Computed values

| Formula | Case | Method | Remark | Equilibrium charge state at E$_F$ = E$_{VBM}$ of Si [e] | Stable charge q with the Fermi energy at the bottom of the Si conduction band [e] |
|---|---|---|---|---|---|
| an O vacancy with added H near the interface of HfO2/SiO2 on Si(001) (model 2) | 2.6 Å into the amorphous SiO2 from interface 1, the upper (001) face of Si against SiO2 | r2SCAN meta-GGA | one site in one model; shallow levels aren't counted | 0.00 | -1 |
| missing O atom with added F near the SiO$_2$/Si(001) interface (model 3) | d$_{int}$ = 5.6 Å (in a-SiO$_2$, from interface #1) | HISS | one site in one model; shallow levels aren't counted | 1 | 0.00 |